DFT results

Crystal	Space group	Method	Computed minimum direct band gap [eV]
InSc2AlSe6	#146	LAK	1.516
GaYN2	#156	GGA-PBE	1.025